Simulation summary

Crystal & Symmetry & Case & Method & Local magnetic moment on Ti [μB] & Local magnetic moment on N [μB] \\
\hline
Co & Fm-3m & Ti-N pair (Ti on Co's site and interstitial N), 108-site supercell, 1.93 Å apart, sharing 4 host neighbours, N beside 5 Co & r2SCAN & 0.42 & 0.02 \\